Calculated properties

| formula | functional | remark | Cahill-Watson-Pohl minimum thermal conductivity at T = 300 K [W m⁻¹ K⁻¹] | Cahill–Pohl κ_min in the high-temperature limit [W m⁻¹ K⁻¹] | P-wave velocity VP [km s⁻¹] | transverse sound velocity vt [km s⁻¹] |
|---|---|---|---|---|---|---|
| a-Si-Zr-Al-O (cation ratio Si:Zr:Al = 83:9:8) | r²SCAN+rVV10 | a learned potential made the glass; the cells have voids | 0.97 | 1.1 | 5.40 | 3.34 |
| a-Si:H (12 at.% H, ρ = 2.258 g/cm³) | r²SCAN+rVV10 | a learned potential made the glass | 1.1 | 1.3 | 7.53 | 4.28 |
| amorphous zirconium magnesium oxide (Zr₀.₅₇Mg₀.₄₃O₁.₅₇) | r²SCAN+rVV10 | a learned potential made the glass | 1.1 | 1.3 | 6.17 | 3.27 |
| amorphous aluminum lanthanum zirconium oxide (Al₀.₅₃La₀.₃₈Zr₀.₀₉O₁.₅₄₅) | r²SCAN+rVV10 | a learned potential made the glass | 0.96 | 1.1 | 5.48 | 2.85 |
| amorphous zirconium bismuth tellurium oxide (Zr₀.₄Bi₀.₃₄Te₀.₂₆O₁.₈₃) | r²SCAN+rVV10 | a learned potential made the glass | 0.62 | 0.66 | 3.46 | 1.98 |
| amorphous Al38Si28Sr20Hf14 oxynitride with 22% N | r²SCAN+rVV10 | a learned potential made the glass | 0.99 | 1.1 | 5.54 | 3.00 |
| a-SiCaON (23.7 at.% Si, 17.1 at.% Ca, 48.5 at.% O and 10.7 at.% N) | r²SCAN+rVV10 | a learned potential made the glass | 1.1 | 1.3 | 6.47 | 3.50 |
| amorphous Sb38Ge24Se38 | r²SCAN+rVV10 | a learned potential made the glass; its conductivities tend to be high | 0.32 | 0.33 | 2.65 | 1.45 |
| a-In-Al-Si-O (cation ratio In:Al:Si = 88:6:6) | r²SCAN+rVV10 | a learned potential made the glass | 0.88 | 0.97 | 4.86 | 2.43 |
| amorphous hafnium lanthanum aluminum oxide (Hf₀.₅₂La₀.₃₇Al₀.₁₁O₁.₇₆) | r²SCAN+rVV10 | a learned potential made the glass | 0.82 | 0.90 | 4.64 | 2.38 |
| amorphous HfO2–Y2O3–Al2O3 (62.1 mol% HfO2, 19.3 mol% Y2O3, 18.6 mol% Al2O3) | r²SCAN+rVV10 | a learned potential made the glass | 0.99 | 1.1 | 5.25 | 2.81 |
| amorphous Si-doped TeO₂ (10 cation % Si) | r²SCAN+rVV10 | a learned potential made the glass | 0.60 | 0.63 | 3.30 | 1.84 |
| a-Te-Sb-As-Se (27 at.% Sb, 17 at.% As and 6 at.% Se, balance Te) | r²SCAN+rVV10 | a learned potential made the glass; its conductivities tend to be high | 0.24 | 0.24 | 2.22 | 1.17 |
| amorphous hafnium aluminum oxide (Hf₀.₆₇Al₀.₃₃O₁.₈₃₅) | r²SCAN+rVV10 | a learned potential made the glass | 1.0 | 1.1 | 5.18 | 2.72 |
| a-Se-Ge-Te (28 at.% Ge and 17 at.% Te, balance Se) | r²SCAN+rVV10 | a learned potential made the glass; its conductivities tend to be high | 0.25 | 0.25 | 2.20 | 1.18 |
| amorphous lanthanum silicon aluminum zirconium oxide (La₀.₆₁Si₀.₂₂Al₀.₁₁Zr₀.₀₆O₁.₆₄) | r²SCAN+rVV10 | a learned potential made the glass | 0.82 | 0.90 | 4.90 | 2.44 |
| amorphous Sb24Te39Se37 | r²SCAN+rVV10 | a learned potential made the glass; its conductivities tend to be high | 0.24 | 0.25 | 2.21 | 1.17 |
| amorphous indium silicon oxide (In₀.₇₅Si₀.₂₅O₁.₆₂₅) | r²SCAN+rVV10 | a learned potential made the glass | 0.93 | 1.0 | 5.16 | 2.59 |
| a-SiZrON (35 at.% Si, 3.5 at.% Zr, 30.8 at.% O and 30.8 at.% N) | r²SCAN+rVV10 | a learned potential made the glass | 1.3 | 1.7 | 7.74 | 4.45 |
| a-IGTO (Sn:In:Ga = 38:36:26) | r²SCAN+rVV10 | a learned potential made the glass | 0.94 | 1.1 | 5.11 | 2.61 |
| a-Se-As-Te (25 at.% As and 21 at.% Te, balance Se) | r²SCAN+rVV10 | a learned potential made the glass; its conductivities tend to be high | 0.25 | 0.26 | 2.18 | 1.17 |
| a-Hf-Al-La-O (cation ratio Hf:Al:La = 90:5:5) | r²SCAN+rVV10 | a learned potential made the glass | 0.93 | 1.0 | 4.90 | 2.56 |
| amorphous silicon aluminum zirconium oxide (Si₀.₄₂Al₀.₄Zr₀.₁₈O₁.₈) | r²SCAN+rVV10 | a learned potential made the glass | 1.1 | 1.3 | 6.25 | 3.49 |
| a-Si₀.₆₅₉N₀.₃₄₁:H (12 at.% H, ρ = 2.165 g/cm³) | r²SCAN+rVV10 | a learned potential made the glass | 1.2 | 1.5 | 7.50 | 4.51 |